Computed values

| Crystal | Symmetry | Case | Functional | Result |
|---|---|---|---|---|
| cubic ordered Al<sub>0.25</sub>In<sub>0.75</sub>N | Pm-3m | - | PBE+D3 | volume 12.0 Å³ per atom |
| (11-20)-oriented hexagonal AgAu surface | P-6m2 | film 7.3 angstroms in thickness | SevenNet-0 (machine-learned potential) | surface energy 0.86 J/m² |
| TiZrS2Se2 | P-3m1 | - | DFT (LDA) | density of states within about 0.4 eV of the Fermi level 0.365 states/eV per atom |
| rutile VO2 | P42/mnm | (100) surface, 4.5 Å film | DFT-PBEsol | density of states within about 0.2 eV of the Fermi level 0.398 states/eV per atom; spin polarisation near the Fermi level 98.09 %; largest spin moment on one atom 1.001 μB |